Simulation summary

- MgAl2GeN4 [I-42m], temperature: 300, bands: hse06, doping: 19: Boltzmann transport at a constant relaxation time (r2SCAN's bands fitted to HSE06's, with spin-orbit coupling) Seebeck coefficient with 10¹⁹ electrons per cm³ at 300 K from the bands alone -257 μV/K, conductivity mass with 10¹⁹ electrons per cm³ at 300 K 0.37 mₑ, complexity factor with 10¹⁹ electrons per cm³ at 300 K 2.7, peak power factor with electrons at 300 K for 10 fs 9.7 μW/(cm K²), peak power factor with electrons at 300 K for 10 fs along the best axis 11.5 μW/(cm K²), ratio of the best axis's peak power factor with electrons at 300 K to the worst axis's at that doping 1.3
- Cu2MgSnTe4 [#121], temperature: 300, bands: hse06, doping: 19: Boltzmann transport at a constant relaxation time (r2SCAN's bands fitted to HSE06's, with spin-orbit coupling) Seebeck coefficient with 10¹⁹ electrons per cm³ at 300 K from the bands alone -206 μV/K, conductivity mass with 10¹⁹ electrons per cm³ at 300 K 0.26 mₑ, complexity factor with 10¹⁹ electrons per cm³ at 300 K 2.4, peak power factor with electrons at 300 K for 10 fs 5.3 μW/(cm K²), peak power factor with electrons at 300 K for 10 fs along the best axis 5.9 μW/(cm K²), ratio of the best axis's peak power factor with electrons at 300 K to the worst axis's at that doping 1.5